amorphous InGaZnO4 of low density (5.24 g/cm³), O atom (bonded to 2 In and 2 Zn; 3.84 Å from the defect) at an O vacancy holding two H (charge +2; as one H on metal and a hydroxyl; the missing O was bonded to 2 Ga and 1 Zn; nearest metals Ga at 1.9 Å, Ga at 1.9 Å, Zn at 2.6 Å, In at 3.6 Å and Ga at 3.8 Å) / r²SCAN (remark: not checked against measurements; a learned potential made the glass; without the cell's charged background, about 0.2 eV higher per unit of positive charge; with the core hole its sign may differ) / initial-state O 1s core-level binding energy shift relative to the O average in the defect-free film: -0.23 eV / initial-state contribution to the O 1s binding energy shift, referenced to the same atom with no defect present: -0.02 eV